Computed values

| Crystal | Symmetry | Method | Result |
|---|---|---|---|
| RhSi₆₄ | P4̄3m | HSE06 hybrid DFT | max abs(m) in Rh atomic spheres 0.43 μ_B |
| Zn2RhF8 | C2/m | HSE06 hybrid DFT | max abs(m) in Rh atomic spheres 0.61 μ_B |
| FeAlTeO₆ | P3̄1c | HSE06 hybrid DFT | max abs(m) in Fe atomic spheres 4.15 μ_B |
| MnSnO₃ | R3̄c | HSE06 hybrid DFT | max abs(m) in Mn atomic spheres 4.11 μ_B |
| FeTiWO₆ | P4₂nm | HSE06 hybrid DFT | max abs(m) in Fe atomic spheres 3.50 μ_B |
| IrClF₄ | P2₁ | HSE06 hybrid DFT | max abs(m) in Ir atomic spheres 0.85 μ_B; max abs(m) in F atomic spheres 0.18 μ_B; max abs(m) in Cl atomic spheres 0.14 μ_B |
| CrOF | Cmcm | HSE06 hybrid DFT | max abs(m) in Cr atomic spheres 2.46 μ_B |
| K₂(O₂)F₂ | P2₁/c | HSE06 hybrid DFT | max abs(m) in O atomic spheres 0.56 μ_B |
| Y₂BiOsO₈ | Cmmm | HSE06 hybrid DFT | max abs(m) in Os atomic spheres 0.72 μ_B |
| AgV₂(PO₄)₃ | R3̄c | HSE06 hybrid DFT | max abs(m) in V atomic spheres 0.81 μ_B |
| ZnMn₂O₆ | P3̄1m | HSE06 hybrid DFT | max abs(m) in Mn atomic spheres 2.62 μ_B; max abs(m) in O atomic spheres 0.32 μ_B |
| TlCu2O4 | C2/c | HSE06 hybrid DFT | max abs(m) in Cu atomic spheres 0.69 μ_B |
| NaHgF₄ | C2/m | HSE06 hybrid DFT | max abs(m) in Hg atomic spheres 0.35 μ_B; max abs(m) in F atomic spheres 0.17 μ_B |
| C4H14F4N2O2V | P-1 | HSE06 hybrid DFT | max abs(m) in V atomic spheres 0.73 μ_B |
| TiVO₄ | I4₁md | HSE06 hybrid DFT | max abs(m) in V atomic spheres 0.81 μ_B |
| CrPaTiO₆ | P3̄1c | HSE06 hybrid DFT | max abs(m) in Cr atomic spheres 2.54 μ_B |
| Mg₃Co₃(AsO₄)₄ | P2₁/c | HSE06 hybrid DFT | max abs(m) in Co atomic spheres 2.58 μ_B |
| Cs2URe3O12 | R-3m | HSE06 hybrid DFT | max abs(m) in U atomic spheres 0.94 μ_B; max abs(m) in Re atomic spheres 0.61 μ_B |
| Sr₂ScSb₂ | Ibam | HSE06 hybrid DFT | max abs(m) in Sc atomic spheres 0.54 μ_B |
| EuCo₃O₆ | C2/m | HSE06 hybrid DFT | max abs(m) in Eu atomic spheres 5.91 μ_B |
| Li₃FeO₂F₂ | P2/c | HSE06 hybrid DFT | max abs(m) in Fe atomic spheres 3.95 μ_B; max abs(m) in O atomic spheres 0.29 μ_B |
| La(SeO₃)₂ | C2/c | HSE06 hybrid DFT | max abs(m) in O atomic spheres 0.20 μ_B |
| Sr₂Pb₂YCu₃O₈ | Pmna | HSE06 hybrid DFT | max abs(m) in Cu atomic spheres 0.68 μ_B |
| K₂MnPO₃F₄ | P2₁/c | HSE06 hybrid DFT | max abs(m) in Mn atomic spheres 3.28 μ_B |